## baddeleyite-type hafnium oxide, nitrogen substitutional on oxygen adjacent to a titanium substitutional on hafnium, charge 0, spin 1/2, on the O site with 3 Hf at a mean 2.08 Å, about C1 symmetry, nucleus: Hf with 6 O at 2.02 to 2.27 Å and 1 N at 2.22 Å, 2.22 Å from the atom with the most spin
HSE06 results
remark: hardly checked against measurements for such a metal; this charge is never the stable one; the isotropic part lacks core polarization
A_iso(¹⁷⁷Hf): -16.2 MHz
axial part (A∥ − A_iso)/2 of the ¹⁷⁷Hf hyperfine tensor: -0.55 MHz